[r²SCAN] Au2BiPd2, film, in (100) orientation,, ≈14-Å-thick layer, indices in the ordered crystal's lattice basis: density of states N(E) averaged over approximately EF ± 0.2 eV = 0.403 states/eV per atom
[HSE03] AcNaPo2 in R-3m, rhombohedral, (11-20) facet, 9.6 Å slab (remark: doubtful: it includes the strain energy of another functional's geometry): specific surface energy = 0.47 J/m2
[HSEsol] CdGa2HfO6 in P-3m1, trigonal, (10-10) facet, 11.9 Å slab: calculated electronic band gap = 2.69 eV
[SevenNet-l3i5 (machine-learned potential)] Ru3Pt2Ni in Cm: min. optical phonon freq. at Γ (imag. as negative) = 61.98 cm-1
[HSE] AlPd3 in I4/mcm, tetragonal, Pb at the Al position, sublattice concentration 1/8: density of states N(E) averaged over approximately EF ± 0.4 eV = 0.323 states/eV per atom
[HSE03] aluminum selenide in Imm2, orthorhombic, (110) facet, 7.3 Å slab: calculated smallest valence-to-conduction band gap at the same k-point = 3.194 eV [lab value: bulk Al2Se3 (defect wurtzite, P63mc): band gap = 3.1 eV (300 K)]
[HSE] MgSnSr in Pnma, orthorhombic, (100) facet, 8.1 Å slab (remark: doubtful: the gap is so narrow that the bands may be crossed or inverted): calculated electronic band gap = 0.09 eV
[r²SCAN] Sc3GeN in P4/mbm, (101) surface, 3.5 Å film: ionisation energy = 2.77 eV
[GGA-PBEsol] yttrium tetraboride in P4/mbm, tetragonal, vanadium at the Y position, sublattice concentration 1/8: density of states N(E) averaged over approximately EF ± 0.4 eV = 0.171 states/eV per atom, spin polarisation near the Fermi level = 22.66 %
[HSE03] AsGa7InP7 in Cm, monoclinic: calculated widest gap in the density of states around EF = 1.995 eV, calculated energy of the lowest unoccupied state relative to the highest occupied state = 1.995 eV
[HSE] BiPd4Pt4 in I4/mmm, tetragonal, (100) facet, 8.5 Å slab: work function = 4.84 eV
[PET-MAD-S 1.6 (machine-learned potential)] B2Hf2In in Cmmm, orthorhombic (remark: doubtful: it relaxed to a cell whose proportions differ from the given one's by over 8%): shear modulus (VRH average) = 57.62 GPa, Hill Young's modulus EH = 148.3 GPa, isotropic Poisson ratio (VRH) = 0.287, longitudinal sound speed in the polycrystalline material = 4.228 km/s, polycrystalline shear wave velocity = 2.312 km/s, θD from elastic constants = 309.9 K